KCd4V3O12 (Cc): calculated and measured properties

Density: calculated: r2SCAN 4.94 g/cm³ | expt.: 4.95 g/cm³ (distorted scheelite type, single crystal)